| Compound | Case | Method | Remark | Δ[EB(O 1s) − EB(Ga 2p)] (mean binding energies, relative to crystalline β-Ga2O3) [eV] | Shift of the mean ΔBE (O 1s − Zn 2p) from its value in crystalline ZnO [eV] |
|---|---|---|---|---|---|
| amorphous gallium zinc oxide with an atomic Ga:Zn ratio of 5:1 | defect-free, melt-quenched sample 5 | r2SCAN ΔSCF | such values missed their lab check; a learned potential made the glass | -0.09 | 0.03 |